DFT results

According to r2SCAN, a (110)-oriented surface of Ti3VCo4 intermetallic (space group P4/mmm) (8.3-Å-thick slab) (remark: doubtful) has a computed bandgap energy of 0.0 eV.

According to PBEsol+D3(BJ), GaGeSe (space group C2/m) has a computed bandgap energy of 0.2 eV.

According to HSE12s, a (111)-oriented surface of calcium ruthenium hydride Ca2RuH6 (space group Fm-3m) (4.1-Å-thick slab) has a computed bandgap energy of 3.9 eV.

According to WC, BaSr3Se3Te (space group Pmmm) has a computed bandgap energy of 1.8 eV.

According to AM05, the calcium tantalum oxide Ca2Ta2O7 (space group C2/m) has a computed bandgap energy of 4.5 eV.

According to HSE06, AuCu3-type YTl3 (space group Pm-3m) has a computed bandgap energy of 0.0 eV. In experiments on YTl3 (Pm-3m), the band gap is 0 eV (L1_2, a metal, no gap).

According to HSE06, a (11-20)-oriented surface of Ta2Nb2CN3 (space group P-3m1) (4.6-Å-thick slab) has a computed bandgap energy of 0.0 eV.

According to HSE06, Zr4Cu4Si3GeAs4 (space group I-42m) has a computed bandgap energy of 0.0 eV.